Al$_{2}$Pt$_{2}$Ba (I4/mmm) (wavelength: 633, thickness: 10) was studied in DFT-PBEsol, where its yellowness (b*) equals 19, its CIELAB chroma C*$_{ab}$ equals 19, its solar absorptance of a flat surface equals 33 %, its light transmittance τ$_{v}$ of a layer of thickness 10 nm under daylight illumination equals 38 %, its hyperbolic window width ΔE equals 0.00 eV and its reflectance contrast between polarisations at 633 nm equals 13 points. Within r²SCAN+rVV10, Li3SrGeN2 (P21/m) (wavelength: 633, thickness: 10) is found to have a yellowness (b*) of 2, a CIELAB chroma C*$_{ab}$ of 14, a solar absorptance of a flat surface of 64 %, a light transmittance τ$_{v}$ for a 10-nm-thick layer of 81 % and a hyperbolic window width ΔE of 1.69 eV. Pd$_{2}$Sr$_{2}$GeP (P$\bar{6}$m2) (wavelength: 633, thickness: 10) was studied in DFT-PBEsol, where its yellowness (b*) equals 13, its CIELAB chroma C*$_{ab}$ equals 13, its solar absorptance of a flat surface equals 41 %, its light transmittance τ$_{v}$ of a layer of thickness 10 nm under daylight illumination equals 53 %, its hyperbolic window width ΔE equals 0.98 eV and its reflectance contrast between polarisations at 633 nm equals 41 points. Within DFT-PBEsol, Al$_{2}$NiCa (Cmcm) (wavelength: 633, thickness: 10) is found to have a yellowness (b*) of -4, a CIELAB chroma C*$_{ab}$ of 4, a solar absorptance of a flat surface of 39 %, a light transmittance τ$_{v}$ of a layer of thickness 10 nm under daylight illumination of 28 %, a hyperbolic window width ΔE of 0.00 eV and a reflectance contrast between polarisations at 633 nm of 9 points. Tc$_{3}$ScC (Pm$\bar{3}$m) (wavelength: 633, thickness: 10) was studied in DFT-PBEsol, where its yellowness (b*) equals -10, its CIELAB chroma C*$_{ab}$ equals 10, its solar absorptance of a flat surface equals 42 %, its light transmittance τ$_{v}$ of a layer of thickness 10 nm under daylight illumination equals 22 %, its hyperbolic window width ΔE equals 0.00 eV and its reflectance contrast between polarisations at 633 nm equals 0 points. Within DFT-PBEsol, ZnCuCa (Pnma) (wavelength: 555, thickness: 10) is found to have a yellowness (b*) of 9, a CIELAB chroma C*$_{ab}$ of 10, a solar absorptance of a flat surface of 29 %, a light transmittance τ$_{v}$ of a layer of thickness 10 nm under daylight illumination of 31 %, a hyperbolic window width ΔE of 0.00 eV and a reflectance contrast between polarisations at 555 nm of 11 points. AlAg$_{2}$Ti$_{2}$ (I4/mmm) (wavelength: 300, thickness: 10) was studied in DFT-PBEsol, where its yellowness (b*) equals 4, its CIELAB chroma C*$_{ab}$ equals 5, its solar absorptance of a flat surface equals 37 %, its light transmittance τ$_{v}$ of a layer of thickness 10 nm under daylight illumination equals 16 %, its hyperbolic window width ΔE equals 0.00 eV and its reflectance contrast between polarisations at 300 nm equals 3 points. Within DFT-PBEsol, Mg$_{17}$Sr$_{2}$ (R$\bar{3}$m) (wavelength: 350, thickness: 10) is found to have a yellowness (b*) of 0.00, a CIELAB chroma C*$_{ab}$ of 0.00, a solar absorptance of a flat surface of 17 %, a light transmittance τ$_{v}$ of a layer of thickness 10 nm under daylight illumination of 28 %, a hyperbolic window width ΔE of 0.00 eV and a reflectance contrast between polarisations at 350 nm of 1 points.